[PBE] chalcopyrite CdSnAs2 (110), 8.6 Å film (remark: doubtful: it includes the strain energy of another functional's geometry): surface energy = 0.44 J/m2
[MACE-MPA-0 (machine-learned potential)] tetragonal titanium nickel silicide TiNiSi (100) (P4/nmm, No. 129), 9.0 Å film: surface energy = 2.35 J/m2
[PBEsol] rock-salt TiC (110), 6.1 Å film (remark: doubtful: it includes the strain energy of another functional's geometry): surface energy = 3.78 J/m2 [measured: TiC (Fm-3m): mean surface energy 1.19 J/m² (face)]
[r2SCAN] monoclinic Ti2V2CN (100) (C2/m, No. 12), 10.2 Å film (remark: doubtful: it includes the strain energy of another functional's geometry): surface energy = 2.51 J/m2
[PBEsol] monoclinic In3PAsSb (010) (Cm, No. 8), 6.5 Å film: surface energy = 0.56 J/m2
[WC] orthorhombic hafnium tungsten oxide HfWO4 (010) (Cmmm, No. 65), 3.5 Å film (remark: doubtful: it includes the strain energy of another functional's geometry): surface energy = 1.30 J/m2
[PBE] wurtzite GaN (10-10) (P63mc, No. 186), 11.0 Å film (remark: doubtful: it includes the strain energy of another functional's geometry): surface energy = 1.71 J/m2
[revPBE] trigonal InScNBi (11-20) (P3m1, No. 156), 5.3 Å film (remark: doubtful: it includes the strain energy of another functional's geometry): surface energy = -0.22 J/m2